Calculated properties

a-SiO2 with 4.1 OH/nm², etch step (*O)2SiF2 + HF(g) + HF(g) → (*O)SiF3 + *OH + HF(g) (HF breaking the Si-O back bond, with a second HF as the proton's relay; once the site has reacted with 1 HF), Si site with initial d(Si–F) = 1.57, 1.58 Å and d(Si–O) = 1.59, 1.61 Å, 1.45 nm² supercell / transition-state theory on ωB97M-V//r2SCAN+rVV10 (remark: r2SCAN+rVV10 missed its lab check on barriers; one patch of a glass that a learned potential made; one site of one small amorphous model; the surface is metastable, as it has a lower form) / log10 of the rate constant of crossing the barrier in s⁻¹ (from the adsorbed state, 25 °C): -10.0 / log10 of the rate constant of crossing the barrier in s⁻¹ (from the adsorbed state, 250 °C): -1.0 / log10 of the rate constant of crossing the barrier in s⁻¹ (from the adsorbed state, 600 °C): 3.8
H-covered 4H-SiC(0001) with bilayer steps, apart from the reacting sites, reaction CH3* → CH2* + H* (decomposition of an adsorbed fragment; the group's H moves to a surface C atom that is two bonds from its site) at two neighbouring atoms of a step's edge (C-CH3 and bare C), 2.62 nm² slab cell / transition-state theory on HSE06-D3(BJ)//r2SCAN+rVV10 (remark: r2SCAN+rVV10 missed its lab check on barriers) / log10 of the rate constant of crossing the barrier in s⁻¹ (1100 °C): 8.2 / log10 of the rate constant of crossing the barrier in s⁻¹ (1350 °C): 9.0 / log10 of the rate constant of crossing the barrier in s⁻¹ (1600 °C): 9.5
H-terminated Si(001)-(2×1), reaction H* + H* → H2(g) (recombinative desorption) with one atom from each of two neighbouring top atoms that aren't dimerised (SiH-H and GeH-H), 2.36 nm² slab cell / transition-state theory on rev-vdW-DF2//r2SCAN+rVV10 (remark: r2SCAN+rVV10 missed its lab check on barriers; a lower path may exist) / log10 of the rate constant of crossing the barrier in s⁻¹ (400 °C): -2.9 / log10 of the rate constant of crossing the barrier in s⁻¹ (600 °C): 0.9 / log10 of the rate constant of crossing the barrier in s⁻¹ (800 °C): 3.2 / log10 of the rate constant of crossing the barrier in s⁻¹ (1000 °C): 4.9
bare α-Al2O3(0001) slab, etch step *OH + *OH → *O + H2O(g) (H2O forming from OH and a neighbouring OH; once the site has reacted with 2 HBr), periodic slab with a lateral area of 1.37 nm² / transition-state theory on HSE06-D3(BJ)//r2SCAN+rVV10 (remark: not checked against measurements; the initial surface may have a lower form; the products lie above the transition state) / log10 of the rate constant of crossing the barrier in s⁻¹ (25 °C): -11.9 / log10 of the rate constant of crossing the barrier in s⁻¹ (250 °C): -1.0 / log10 of the rate constant of crossing the barrier in s⁻¹ (600 °C): 4.9
otherwise H-covered Si(001) with a (2×1) reconstruction, reaction SiH3Cl(g) → SiH2Cl* + H* (dissociative adsorption; SiH2Cl goes to the Ge atom and H to the Si atom) at the two atoms of one dimer (bare Si and bare Ge), 2.36 nm² slab cell / transition-state theory on ωB97M-V//r2SCAN+rVV10 with a CCSD(T) cluster correction (remark: r2SCAN+rVV10 missed its lab check on barriers) / log10 of the rate constant of crossing the barrier in s⁻¹ (from the adsorbed state, 800 °C): 11.1 / log10 of the rate constant of crossing the barrier in s⁻¹ (from the adsorbed state, 1000 °C): 11.3
otherwise H-covered GaN(0001), reaction GaH(g) + NH2* → NH(GaH2)* (insertion in a surface bond) at a surface Ga atom, H on three top atoms in four, a neighbouring Ga bears H, 1.05 nm² cell / transition-state theory on HSE06-D3(BJ)//r2SCAN+rVV10 (remark: not checked against measurements; the surface rearranged as it relaxed) / log10 of the rate constant of crossing the barrier in s⁻¹ (from the adsorbed state, 700 °C): -0.3 / log10 of the rate constant of crossing the barrier in s⁻¹ (from the adsorbed state, 900 °C): 2.0 / log10 of the rate constant of crossing the barrier in s⁻¹ (from the adsorbed state, 1100 °C): 3.7
Ti(0001) with 0.8×10¹⁴ I/cm² on its terrace, etch step *TiI + *I → TiI2(g) (the Ti is an adatom, and takes I from the terrace), lateral cell area of 1.19 nm² / transition-state theory on RPBE//r2SCAN+rVV10 (remark: not checked against measurements; its electronic state is in doubt; r2SCAN+rVV10's magnetism here may be an artefact; the products lie above the transition state; the saddle may be that of another motion) / log10 of the rate constant of crossing the barrier in s⁻¹ (25 °C): 10.8 / log10 of the rate constant of crossing the barrier in s⁻¹ (250 °C): 11.5 / log10 of the rate constant of crossing the barrier in s⁻¹ (600 °C): 11.8
bare W(110), reaction EtSH → SEt* + H* (dissociative adsorption), 1.13 nm² cell / transition-state theory on RPBE//r2SCAN+rVV10 (remark: r2SCAN+rVV10 missed its lab check on barriers) / log10 of the rate constant of crossing the barrier in s⁻¹ (from the adsorbed state, 100 °C): 9.8 / log10 of the rate constant of crossing the barrier in s⁻¹ (from the adsorbed state, 200 °C): 10.4 / log10 of the rate constant of crossing the barrier in s⁻¹ (from the adsorbed state, 300 °C): 10.8 / log10 of the rate constant of crossing the barrier in s⁻¹ (from the adsorbed state, 400 °C): 11.1